Calculated properties

Crystal, Symmetry, System, Functional, Remark, Result
YNiSiN, -, "(100) film, about 7 Å thick (on the ordered crystal's own axes), with Co for the outermost Ni", PBEsol, -, calculated band gap 0.00 eV
Pd5Sn, Cmmm, "neutral Sn-on-Pd antisite (site 1 of 3), 36-atom cell, Pd-rich", r²SCAN+D3(BJ)-ATM, -, defect formation energy 1.87 eV
GeSi2N4, "P2_1/m, monoclinic", "point defect In_Si (site 1 of 2), 1 in 8", mBEEF, -, calculated widest gap near the Fermi level 3.461 eV; calculated gap between filled and empty levels 0.097 eV
Sr2Sb2Te, I4/mmm, "(100) surface, 8.6 Å film", HSE06, doubtful: it includes the strain energy of another functional's geometry, surface energy 0.41 J/m2